Simulation summary

When the etch step (*NH)SiF3 + H2O(g) → *NH2 + SiF3(OH)(g) (H2O breaking the last Si-N back bond) on α-cristobalite SiO2 cut along the (101) plane and hydroxylated to 4.9 Q³ Si–OH groups per nm² (A_cell = 1.63 nm²) is calculated with transition-state theory on RPBE//r2SCAN+rVV10 (remark: r2SCAN+rVV10 missed its lab check on barriers), the log10 of the rate of crossing the barrier in s⁻¹ (from the gas at 1 Torr, per free site, 250 °C) is -7.0, the log10 of the rate of crossing the barrier in s⁻¹ (from the gas at 1 Torr, per free site, 600 °C) is -3.5, the log10 of the rate constant of crossing the barrier in s⁻¹ (from the adsorbed state, 25 °C) is -10.2, the log10 of the rate constant of crossing the barrier in s⁻¹ (from the adsorbed state, 250 °C) is -0.8 and the log10 of the rate constant of crossing the barrier in s⁻¹ (from the adsorbed state, 600 °C) is 4.1.

When the etch step (*Si)3Si• + CH3Cl(g) → (*Si)3SiCl + CH3(g) (the dangling bond taking Cl from CH3Cl) on Si(111) covered by 1 ML F (one per top Si atom) (1.15 nm² slab cell) is calculated with transition-state theory on r2SCAN+rVV10 (remark: this method missed its lab check on barriers; semilocal DFT tends to lower or remove radicals' barriers), the log10 of the rate of crossing the barrier in s⁻¹ (from the gas at 1 Torr, per free site, 25 °C) is 4.6, the log10 of the rate of crossing the barrier in s⁻¹ (from the gas at 1 Torr, per free site, 250 °C) is 4.0, the log10 of the rate of crossing the barrier in s⁻¹ (from the gas at 1 Torr, per free site, 600 °C) is 3.9, the log10 of the rate constant of crossing the barrier in s⁻¹ (from the adsorbed state, 25 °C) is 9.5, the log10 of the rate constant of crossing the barrier in s⁻¹ (from the adsorbed state, 250 °C) is 10.9 and the log10 of the rate constant of crossing the barrier in s⁻¹ (from the adsorbed state, 600 °C) is 11.6.

We ran transition-state theory on rev-vdW-DF2//r2SCAN+rVV10 on the etch step (*N)3SiF + CHF3(g) → (*N)2SiF2 + *N(CHF2) (CHF3 breaking the Si-N back bond) on amorphous Si3N4 with 4.3 F and 4.3 NH per nm² (at the Si that starts bonded to F at 1.58, N at 1.73, N at 1.77 and N at 1.80 Å, whose 1.73 Å bond breaks, 1.16 nm² cell) (remark: r2SCAN+rVV10 missed its lab check on barriers; a lower path may exist; its edge-sharing tetrahedra may be unusually reactive; one patch of a glass that a learned potential made; one site of one small amorphous model; the surface is metastable, as it has a lower form) and found that its log10 of the rate of crossing the barrier in s⁻¹ (from the gas at 1 Torr, per free site, 25 °C) is -43.0, its log10 of the rate of crossing the barrier in s⁻¹ (from the gas at 1 Torr, per free site, 250 °C) is -23.7, its log10 of the rate of crossing the barrier in s⁻¹ (from the gas at 1 Torr, per free site, 600 °C) is -13.1, its log10 of the rate constant of crossing the barrier in s⁻¹ (from the adsorbed state, 25 °C) is -36.7, its log10 of the rate constant of crossing the barrier in s⁻¹ (from the adsorbed state, 250 °C) is -15.8 and its log10 of the rate constant of crossing the barrier in s⁻¹ (from the adsorbed state, 600 °C) is -4.7.

When the etch step (*Ge)(*Si)GeCl2 + Cl2(g) → (*Si)GeCl3 + *GeCl (Cl2 breaking the Ge-Ge back bond; once the site has reacted with 1 Cl2) on Si0.5Ge0.5(100)-(2×1), with one Cl on each dimer atom (at the Ge that starts bonded to Cl at 2.18, Cl at 2.27, Si at 2.44 and Ge at 2.52 Å, whose 2.52 Å bond breaks, 1.22 nm² cell) is calculated with transition-state theory on HSE06-D3(BJ)//r2SCAN+rVV10 (remark: r2SCAN+rVV10 missed its lab check on barriers; a lower path may exist; includes the strain of a crowded layer; one random arrangement of the alloy), the log10 of the rate of crossing the barrier in s⁻¹ (from the gas at 1 Torr, per free site, 25 °C) is -6.5, the log10 of the rate of crossing the barrier in s⁻¹ (from the gas at 1 Torr, per free site, 250 °C) is -2.6 and the log10 of the rate of crossing the barrier in s⁻¹ (from the gas at 1 Torr, per free site, 600 °C) is -0.4.

We ran transition-state theory on HSE06-D3(BJ)//r2SCAN+rVV10 with a ωB97M-V cluster correction on the reaction O-H* + MoO2Cl2 → O-MoO2Cl* + HCl (first ligand exchange) on 4H-SiC(0001), with one OH on each top Si atom (in-plane supercell area 0.98 nm²) (remark: r2SCAN+rVV10 missed its lab check on barriers; a higher saddle may lie on the way; on the hexagonally stacked one of this polytype's two terraces) and found that its log10 of the rate of crossing the barrier in s⁻¹ (from the gas at 1 Torr, per free site, 100 °C) is -4.0, its log10 of the rate of crossing the barrier in s⁻¹ (from the gas at 1 Torr, per free site, 200 °C) is -3.4, its log10 of the rate of crossing the barrier in s⁻¹ (from the gas at 1 Torr, per free site, 300 °C) is -2.9, its log10 of the rate of crossing the barrier in s⁻¹ (from the gas at 1 Torr, per free site, 400 °C) is -2.6, its log10 of the rate constant of crossing the barrier in s⁻¹ (from the adsorbed state, 100 °C) is 1.8 and its log10 of the rate constant of crossing the barrier in s⁻¹ (from the adsorbed state, 200 °C) is 3.7.

We ran transition-state theory on HSE06-D3(BJ)//r2SCAN+rVV10 with a CCSD(T) cluster correction on the reaction Si2H6(g) → SiH3* + SiH3* (dissociative adsorption) at two bonded surface atoms (bare Ge and bare Ge) on H-covered Ge(110) surface, apart from the reacting sites (in-plane supercell area 1.36 nm²) (remark: r2SCAN+rVV10 missed its lab check on barriers) and found that its log10 of the rate of crossing the barrier in s⁻¹ (from the gas at 1 Torr, per free site, 300 °C) is -3.3, its log10 of the rate of crossing the barrier in s⁻¹ (from the gas at 1 Torr, per free site, 400 °C) is -2.6, its log10 of the rate of crossing the barrier in s⁻¹ (from the gas at 1 Torr, per free site, 500 °C) is -2.0, its log10 of the rate constant of crossing the barrier in s⁻¹ (from the adsorbed state, 300 °C) is 3.5, its log10 of the rate constant of crossing the barrier in s⁻¹ (from the adsorbed state, 400 °C) is 4.7 and its log10 of the rate constant of crossing the barrier in s⁻¹ (from the adsorbed state, 500 °C) is 5.6.